Computed values

compound & space group & system & functional & remark & magnetic moment per atom [μB/atom] & lab value \\
\hline
L12-ordered Fe₃Pt(111) & - & 6.4 Å film & WC & - & 2.19 & - \\
RbZrFeAs2 & I-4m2 & (100) surface, 6.3 Å film & DFT (PBEsol) & - & 0.47 & - \\
L12 Fe₃Pd(111) & Pm3̄m & 6.4 Å film & r2SCAN+rVV10 & - & 2.31 & - \\
Fe2 Pd1 Pt1(110) & Pmmm & 4.3 Å film & DFT (PBEsol) & - & 1.75 & - \\
FeMoSi2 & P21 & (001) surface, 14.0 Å film & DFT (PBEsol) & - & 0.25 & - \\
Mn2 Ni1 Zn1(110) & P4/mmm & 4.1 Å film & DFT (PBE) & - & 2.08 & - \\
Fe(001) & Im3̄m & 13.8 Å film & DFT (LDA) & - & 2.02 & - \\
Cu2 Mg1 O3(100) & Pmmn & 8.1 Å film & PW91 & - & 0.00 & - \\
B31 MnP & - & - & DFT (LDA) & - & 0.72 & saturation moment per atom 0.6 μB (low-temperature saturation value) \\
Ag4 Gd3 Li1 & Im3̄m & - & DFT (PBEsol) & - & 2.77 & - \\
Ge1 Mn3 & Pm3̄m & - & DFT (LDA) & - & 1.31 & Ge1 Mn3 (D0_22, I4/mmm): saturation moment per atom 0.23 μB (298 K, composition Mn3.4Ge) \\
Ga3FeO6 & R3 & - & PBE+U & - & 0.50 & - \\
Mn3 Sn1(0001) & P6₃/mmc & 8.5 Å film & DFT (LDA) & - & 1.38 & - \\
Al2 Mn1 Ni1(110) & P4/mmm & 7.9 Å film & DFT (LDA) & - & 0.65 & - \\
Co3 La2(110) & Cmce & 8.5 Å film & DFT (r2SCAN) & - & 0.43 & - \\
Co1 Fe1 Ni1(010) & Imm2 & 5.3 Å film & DFT (PBEsol) & - & 1.73 & - \\
Ge1 Hf1 Nb1 O8 Ti1 & P222 & - & AM05 & doubtful: the cells may be in different spin or electronic states, so their differences needn't come from the stated change & 0.03 & - \\
Co3 Pd1(110) & Pmmm & 4.1 Å film & DFT (PBE) & - & 1.46 & - \\
TiAu2 & I4/mmm & (001) surface, 16.9 Å film & AM05 & - & 0.11 & - \\
Co1 Cu6 Pt1 & P4/mmm & - & DFT (PBE) & - & 0.18 & - \\
Fe5 Ni2(100) & C2/m & 4.1 Å film & DFT (PBEsol) & - & 2.12 & - \\
Ce1 Fe1 Si1(100) & P4/nmm & 4.0 Å film & DFT (PBE) & - & 0.00 & - \\
Co1 Fe3(100) & Pmma & 7.9 Å film & DFT (LDA) & - & 2.28 & - \\
Hf1 Nb2 O8 Ti1 & Cmm2 & - & DFT (r2SCAN) & - & 0.17 & - \\